Simulation summary

According to LDA, Ca2Mg2Se3S (Amm2) (remark: doubtful: the cell and its end members may not have kept one structure) has an energy of mixing from CaMgS2 and CaMgSe2 in the Cmcm structure of 7.178 meV/atom. According to LDA, MgCaSeS (No. 38) (remark: doubtful: the cell and its end members may not have kept one structure) has an energy of mixing from CaMgS2 and CaMgSe2 in the Cmcm structure of 17.24 meV/atom.